{"formula": "hexagonal Sc3Zr3MnAs2", "sg": "P-62m", "xc": "r2SCAN", "arsenic 4s occupation number per atom": 1.6, "As 4s-band center vs. E_F (occupied states) [eV]": -11.44, "arsenic 4p occupation number per atom": 4.0, "As 4p-band center vs. E_F (occupied states) [eV]": -3.54}
{"formula": "rhombohedral CaLaY2In4", "sg": "R-3m", "xc": "r2SCAN", "indium 5s occupation number per atom": 1.3, "In 5s-band center vs. E_F (occupied states) [eV]": -5.64, "indium 5p occupation number per atom": 2.3, "In 5p-band center vs. E_F (occupied states) [eV]": -1.90}
{"formula": "CaAg2Ga2", "sg": "I4/mmm", "xc": "r2SCAN", "silver 4d occupation number per atom": 9.7, "Ag 4d-band center vs. E_F (occupied states) [eV]": -5.21, "gallium 4s occupation number per atom": 1.4, "Ga 4s-band center vs. E_F (occupied states) [eV]": -6.56, "gallium 4p occupation number per atom": 2.7, "Ga 4p-band center vs. E_F (occupied states) [eV]": -2.54}
{"formula": "trigonal MgZn2Sb2", "sg": "P-3m1", "xc": "r2SCAN", "zinc 3d occupation number per atom": 10, "Zn 3d-band center vs. E_F (occupied states) [eV]": -7.82, "antimony 5s occupation number per atom": 1.8, "Sb 5s-band center vs. E_F (occupied states) [eV]": -9.76, "antimony 5p occupation number per atom": 4.7, "Sb 5p-band center vs. E_F (occupied states) [eV]": -3.00}
{"formula": "YRh2Sn", "sg": "I4/mmm", "xc": "r2SCAN", "yttrium 4d occupation number per atom": 2.2, "Y 4d-band center vs. E_F (occupied states) [eV]": -3.10, "rhodium 4d occupation number per atom": 8.4, "Rh 4d-band center vs. E_F (occupied states) [eV]": -2.63, "tin 5s occupation number per atom": 1.3, "Sn 5s-band center vs. E_F (occupied states) [eV]": -8.46}
{"formula": "monoclinic K3TlIn2Br6", "sg": "C2/m", "xc": "r²SCAN+rVV10", "potassium 3p occupation number per atom": 6.0, "mean energy of the filled potassium 3p states measured from the valence band edge [eV]": -12.76, "thallium 6s occupation number per atom": 2.0, "mean energy of the filled thallium 6s states measured from the valence band edge [eV]": -3.85, "thallium 6p occupation number per atom": 0.8, "indium 5s occupation number per atom": 1.9}
{"formula": "ScHfRhCu", "sg": "F-43m", "xc": "r2SCAN", "copper 3d occupation number per atom": 9.7, "Cu 3d-band center vs. E_F (occupied states) [eV]": -3.51}
{"formula": "tetragonal Ir2ZnIn", "sg": "P4/mmm", "xc": "r2SCAN", "indium 5p occupation number per atom": 2.3, "In 5p-band center vs. E_F (occupied states) [eV]": -4.55}
{"formula": "BaUNpS6", "sg": "P-31c", "xc": "r²SCAN+rVV10", "barium 5p occupation number per atom": 6.0, "mean energy of the filled barium 5p states measured from the valence band edge [eV]": -12.31, "uranium 6d occupation number per atom": 2.9, "uranium 5f occupation number per atom": 2.7, "mean energy of the filled uranium 5f states measured from the valence band edge [eV]": -1.28, "neptunium 6d occupation number per atom": 2.3}
{"formula": "Mg5In5Ga2", "sg": "C2/m", "xc": "r2SCAN", "indium 5s occupation number per atom": 1.4, "In 5s-band center vs. E_F (occupied states) [eV]": -5.26, "indium 5p occupation number per atom": 2.5, "In 5p-band center vs. E_F (occupied states) [eV]": -3.26, "gallium 4s occupation number per atom": 1.5, "Ga 4s-band center vs. E_F (occupied states) [eV]": -5.48}
{"formula": "tetragonal Rb4AsCl", "sg": "I4_1/amd", "xc": "r²SCAN+rVV10", "chlorine 3p occupation number per atom": 5.8, "mean energy of the filled chlorine 3p states measured from the valence band edge [eV]": -4.99}
{"formula": "C12H22Au2Cl6F4P2", "sg": "C2/m", "xc": "r²SCAN+rVV10", "gold 5d occupation number per atom": 9.6, "mean energy of the filled gold 5d states measured from the valence band edge [eV]": -1.92, "carbon 2p occupation number per atom": 3.0, "mean energy of the filled carbon 2p states measured from the valence band edge [eV]": -4.39, "phosphorus 3p occupation number per atom": 2.8, "mean energy of the filled phosphorus 3p states measured from the valence band edge [eV]": -3.82}
{"formula": "orthorhombic Sc3ON2", "sg": "Immm", "xc": "r2SCAN", "scandium 3d occupation number per atom": 1.5, "Sc 3d-band center vs. E_F (occupied states) [eV]": -4.27, "oxygen 2p occupation number per atom": 5.0, "O 2p-band center vs. E_F (occupied states) [eV]": -6.62, "nitrogen 2p occupation number per atom": 4.3, "N 2p-band center vs. E_F (occupied states) [eV]": -4.44}
{"formula": "rhombohedral Sc2Zr2Rh3", "sg": "R-3m", "xc": "r2SCAN", "scandium 3d occupation number per atom": 1.7, "Sc 3d-band center vs. E_F (occupied states) [eV]": -1.98, "zirconium 4d occupation number per atom": 2.9, "Zr 4d-band center vs. E_F (occupied states) [eV]": -2.81, "rhodium 4d occupation number per atom": 8.3, "Rh 4d-band center vs. E_F (occupied states) [eV]": -3.16}
{"formula": "hexagonal MgCu2Zn3", "sg": "P6_3/mmc", "xc": "r2SCAN", "copper 3d occupation number per atom": 9.8, "Cu 3d-band center vs. E_F (occupied states) [eV]": -3.52, "zinc 3d occupation number per atom": 10, "Zn 3d-band center vs. E_F (occupied states) [eV]": -7.89}
{"formula": "orthorhombic Au2PdAl", "sg": "Cmcm", "xc": "r2SCAN", "gold 5d occupation number per atom": 9.7, "Au 5d-band center vs. E_F (occupied states) [eV]": -4.90, "palladium 4d occupation number per atom": 9.4, "Pd 4d-band center vs. E_F (occupied states) [eV]": -2.80, "aluminum 3p occupation number per atom": 2.3, "Al 3p-band center vs. E_F (occupied states) [eV]": -4.41}
{"formula": "orthorhombic LiAg3Cl6", "sg": "Cmmm", "xc": "r2SCAN", "silver 4d occupation number per atom": 9.6, "Ag 4d-band center vs. E_F (occupied states) [eV]": -3.10, "chlorine 3p occupation number per atom": 5.5, "Cl 3p-band center vs. E_F (occupied states) [eV]": -2.70}
{"formula": "trigonal CsRbNpF6", "sg": "P-31c", "xc": "r²SCAN+U", "cesium 5p occupation number per atom": 6.0, "mean energy of the filled cesium 5p states measured from the valence band edge [eV]": -6.76, "rubidium 4p occupation number per atom": 6.0, "mean energy of the filled rubidium 4p states measured from the valence band edge [eV]": -9.33, "neptunium 6d occupation number per atom": 1.2, "mean energy of the filled neptunium 6d states measured from the valence band edge [eV]": -4.22}
{"formula": "TlGeCl3", "sg": "P21/m", "xc": "r²SCAN+rVV10", "thallium 6s occupation number per atom": 2.0, "mean energy of the filled thallium 6s states measured from the valence band edge [eV]": -3.21, "thallium 6p occupation number per atom": 0.7, "germanium 4s occupation number per atom": 1.8, "mean energy of the filled germanium 4s states measured from the valence band edge [eV]": -5.59, "germanium 4p occupation number per atom": 1.7}
{"formula": "β-KBiP2Se6", "xc": "r²SCAN+rVV10", "potassium 3p occupation number per atom": 6.0, "mean energy of the filled potassium 3p states measured from the valence band edge [eV]": -12.88, "bismuth 6s occupation number per atom": 2.0, "mean energy of the filled bismuth 6s states measured from the valence band edge [eV]": -10.23, "bismuth 6p occupation number per atom": 2.2, "phosphorus 3p occupation number per atom": 3.0}
{"formula": "monoclinic InTa3O9", "sg": "P2_1/m", "xc": "r2SCAN", "oxygen 2p occupation number per atom": 4.9, "mean energy of the filled oxygen 2p states measured from the valence band edge [eV]": -2.25}
{"formula": "triclinic HSeF", "sg": "P1", "xc": "r²SCAN+rVV10", "hydrogen 1s occupation number per atom": 0.3, "H 1s-band center vs. E_F (occupied states) [eV]": -10.29, "selenium 4p occupation number per atom": 3.8, "Se 4p-band center vs. E_F (occupied states) [eV]": -3.44, "fluorine 2p occupation number per atom": 5.6, "F 2p-band center vs. E_F (occupied states) [eV]": -6.80}
{"formula": "ZnInON", "sg": "Pmc21", "xc": "r2SCAN", "oxygen 2p occupation number per atom": 5.1, "mean energy of the filled oxygen 2p states measured from the valence band edge [eV]": -3.70, "nitrogen 2p occupation number per atom": 4.5, "mean energy of the filled nitrogen 2p states measured from the valence band edge [eV]": -2.19}
{"formula": "triclinic Ba8Bi6O21", "sg": "P-1", "xc": "r2SCAN", "barium 5p occupation number per atom": 5.9, "Ba 5p-band center vs. E_F (occupied states) [eV]": -11.75, "bismuth 6s occupation number per atom": 1.2, "Bi 6s-band center vs. E_F (occupied states) [eV]": -9.14, "bismuth 6p occupation number per atom": 1.2, "Bi 6p-band center vs. E_F (occupied states) [eV]": -4.57}